{"compound": "amorphous B0.39Al0.34Si0.27O1.64", "method": "r2SCAN+rVV10", "remark": "a learned potential made the glass", "mass density ρ_m [g/cm³]": 2.241, "elastic modulus (E) [GPa]": 59.437, "average number of nearest neighbors per cation": 3.674, "average bond length [Å]": 1.598, "formation energy [eV atom⁻¹]": -2.837}
{"compound": "amorphous Si53Y37Sc10 oxynitride with 15% N", "method": "a learned potential", "ρ_mass [g/cm³]": 3.727, "atom density [atoms/nm³]": 75.955, "coordination number averaged over all cations": 5.156}
{"compound": "amorphous As-Se-Ge (30 at.% Se and 20 at.% Ge, balance As)", "method": "r2SCAN+rVV10", "remark": "a learned potential made the glass", "dens. [g/cm³]": 4.68}
{"compound": "Hf0.67Y0.33OxNy glass (N/(N+O) = 0.28)", "method": "r2SCAN+rVV10", "remark": "a learned potential made the glass", "dens. [g/cm³]": 8.17}
{"compound": "amorphous Zr0.8Si0.1Ta0.1Ox", "method": "r2SCAN+rVV10", "remark": "a learned potential made the glass", "mass density ρ_m [g/cm³]": 5.545, "elastic modulus (E) [GPa]": 127.362, "average number of nearest neighbors per cation": 6.237, "average bond length [Å]": 2.085, "formation energy [eV atom⁻¹]": -3.511}
{"compound": "amorphous silicon magnesium oxynitride (Si0.55Mg0.45O1.329N0.148)", "method": "r2SCAN+rVV10", "remark": "a learned potential made the glass", "mass density ρ_m [g/cm³]": 2.736, "elastic modulus (E) [GPa]": 105.635, "average number of nearest neighbors per cation": 4.346, "average bond length [Å]": 1.837, "formation energy [eV atom⁻¹]": -2.781}
{"compound": "amorphous Al0.61Ta0.28Si0.11O1.84", "method": "a learned potential", "ρ_mass [g/cm³]": 4.408, "atom density [atoms/nm³]": 75.563, "coordination number averaged over all cations": 4.670}
{"compound": "amorphous silicon yttrium oxynitride (Si0.73Y0.27O1.093N0.514)", "method": "a learned potential", "ρ_mass [g/cm³]": 3.388, "atom density [atoms/nm³]": 76.919, "coordination number averaged over all cations": 4.661}
{"compound": "amorphous Sc0.5Y0.5Ox", "method": "r2SCAN+rVV10", "remark": "a learned potential made the glass", "dens. [g/cm³]": 4.51}
{"compound": "amorphous Hf0.6Zr0.28Al0.12O1.94", "method": "r2SCAN+rVV10", "remark": "a learned potential made the glass", "dens. [g/cm³]": 7.85}
{"compound": "amorphous Ge16As9Si7Se68", "method": "r2SCAN+rVV10", "remark": "a learned potential made the glass", "dens. [g/cm³]": 3.98}
{"compound": "amorphous Si0.56Al0.32Zr0.12O1.84", "method": "r2SCAN+rVV10", "remark": "a learned potential made the glass", "dens. [g/cm³]": 2.78}
{"compound": "amorphous Fe0.85B0.1C0.05", "method": "r²SCAN", "remark": "a learned potential made the glass; some cells are partly ordered", "dens. [g/cm³]": 7.43}
{"compound": "amorphous boron silicon oxynitride (B0.58Si0.42O1.537N0.116)", "method": "r2SCAN+rVV10", "remark": "a learned potential made the glass", "mass density ρ_m [g/cm³]": 2.073, "elastic modulus (E) [GPa]": 44.046, "average number of nearest neighbors per cation": 3.404, "average bond length [Å]": 1.502, "formation energy [eV atom⁻¹]": -2.581}
{"compound": "amorphous Si0.38Ba0.28Pb0.22Te0.12O1.5", "method": "r2SCAN+rVV10", "remark": "a learned potential made the glass", "dens. [g/cm³]": 5.16}
{"compound": "amorphous Te0.53Sb0.25Ga0.16Se0.06", "method": "r2SCAN+rVV10", "remark": "a learned potential made the glass", "mass density ρ_m [g/cm³]": 5.590, "elastic modulus (E) [GPa]": 22.475, "CN_avg": 2.823, "average bond length [Å]": 2.764, "formation energy [eV atom⁻¹]": -0.143}
{"compound": "amorphous silicon lanthanum magnesium oxynitride (Si0.56La0.29Mg0.15O0.962N0.495)", "method": "a learned potential", "ρ_mass [g/cm³]": 4.105, "atom density [atoms/nm³]": 74.089, "coordination number averaged over all cations": 5.061}
{"compound": "amorphous As0.39Te0.37Sb0.16Ge0.08", "method": "r2SCAN+rVV10", "remark": "a learned potential made the glass", "dens. [g/cm³]": 5.52}
{"compound": "Hf0.64Si0.2Zr0.16OxNy glass (N/(N+O) = 0.12)", "method": "r2SCAN+rVV10", "remark": "a learned potential made the glass", "dens. [g/cm³]": 7.58}
{"compound": "amorphous Te0.65Sb0.23Ge0.06In0.06", "method": "r2SCAN+rVV10", "remark": "a learned potential made the glass", "mass density ρ_m [g/cm³]": 5.768, "elastic modulus (E) [GPa]": 22.619, "CN_avg": 2.780, "average bond length [Å]": 2.863, "formation energy [eV atom⁻¹]": -0.032}
{"compound": "amorphous ZnSnOx (Zn:Sn = 53:47)", "method": "r2SCAN+rVV10", "remark": "a learned potential made the glass", "dens. [g/cm³]": 6.23}
{"compound": "amorphous Ti0.62Ta0.38O2.19", "method": "r2SCAN+rVV10", "remark": "a learned potential made the glass", "mass density ρ_m [g/cm³]": 5.716, "elastic modulus (E) [GPa]": 105.786, "average number of nearest neighbors per cation": 5.661, "average bond length [Å]": 1.951, "formation energy [eV atom⁻¹]": -3.175}
{"compound": "amorphous Se0.608Sb0.17Te0.152Ga0.07", "method": "a learned potential", "ρ_mass [g/cm³]": 5.039, "atom density [atoms/nm³]": 32.632}
{"compound": "amorphous Hf0.39Si0.38Zr0.23Ox", "method": "r2SCAN+rVV10", "remark": "a learned potential made the glass", "mass density ρ_m [g/cm³]": 5.688, "elastic modulus (E) [GPa]": 105.261, "average number of nearest neighbors per cation": 5.355, "average bond length [Å]": 1.970, "formation energy [eV atom⁻¹]": -3.383}
{"compound": "amorphous In0.82Ga0.09Si0.09Ox", "method": "r2SCAN+rVV10", "remark": "a learned potential made the glass", "mass density ρ_m [g/cm³]": 6.374, "elastic modulus (E) [GPa]": 104.265, "average number of nearest neighbors per cation": 5.379, "average bond length [Å]": 2.101, "formation energy [eV atom⁻¹]": -1.924}
{"compound": "amorphous Ta0.89Hf0.11Ox", "method": "r2SCAN+rVV10", "remark": "a learned potential made the glass", "dens. [g/cm³]": 7.62}
{"compound": "amorphous W0.76Zn0.24", "method": "r²SCAN", "remark": "a learned potential made the glass; some cells are partly ordered", "dens. [g/cm³]": 16.3}
{"compound": "amorphous Si93Sr7 oxynitride with 67% N", "method": "r2SCAN+rVV10", "remark": "a learned potential made the glass", "dens. [g/cm³]": 3.07}
{"compound": "amorphous Sn0.67Ge0.18Zn0.09Al0.06O1.88", "method": "r2SCAN+rVV10", "remark": "a learned potential made the glass", "dens. [g/cm³]": 6.09}
{"compound": "amorphous Si58Al33Sr9 oxynitride with 50% N", "method": "r2SCAN+rVV10", "remark": "a learned potential made the glass", "dens. [g/cm³]": 3.08}
{"compound": "amorphous hafnium scandium zirconium oxynitride (Hf0.4Sc0.34Zr0.26O1.135N0.463)", "method": "r2SCAN+rVV10", "remark": "a learned potential made the glass", "mass density ρ_m [g/cm³]": 6.844, "elastic modulus (E) [GPa]": 151.483, "average number of nearest neighbors per cation": 5.974, "average bond length [Å]": 2.135, "formation energy [eV atom⁻¹]": -3.124}
{"compound": "amorphous Hf0.55Ti0.45Ox", "method": "r2SCAN+rVV10", "remark": "a learned potential made the glass", "dens. [g/cm³]": 7.10}